At the rev-vdW-DF2//r²SCAN+rVV10 level, H2O adsorbed on a full inhibitor layer of acetic acid (bound by AcOH + OH* → C2H3O2* + H2O; 0.7 per nm²) on SiOCH, modeled as methylated amorphous SiO2 with 2.8 Si-CH3 and 1.4 OH per nm² (1.45 nm² periodic slab model) (remark: r2SCAN+rVV10 missed its lab check on layers' densities and losses; one patch of a glass that a learned potential made; the slab may have a lower form) shows a molecular adsorption energy (negative if bound) of -0.48 eV.

According to r²SCAN+rVV10, Si2Cl6 adsorbed on hydroxylated anatase TiO2(001) with 4.7 × 10¹⁴ terminal OH per cm² (non-dissociative adsorption, θ = 0.78 nm⁻²) (remark: the real surface's reconstruction is left out) has a Bader net charge on the adsorbed molecule or its fragments of 0.15 e and an adsorption-induced change in vacuum level, ΔE_vac of 0.15 eV.

At the B3LYP-D4/C-PCM level, the second transition state in the aqueous cleavage of the Sb-O bond of Sb(OH)2-OSb(OH)2 (a cluster model of the native oxide of a III-V compound of Sb) by acid hydrolysis with H3O⁺ (3 further explicit waters, etchant at 1 mol/L, associative path; at this point: H transfer) shows a d(Sb–O) for the bond to the leaving group of 2.052 Å and an imaginary-mode frequency νi (magnitude) of 521 cm-1.

At the DFT (PBEsol) level, Ruddlesden-Popper Ba3Ti2O7 ((001) film at +2% biaxial strain, space group Fmm2) (remark: not checked against measurements) shows a frequency of the lowest optical mode at Γ in the 24-atom cell without LO-TO splitting of 76 cm-1 and a highest zone-centre optical phonon frequency in the 24-atom cell without LO-TO splitting of 737 cm-1.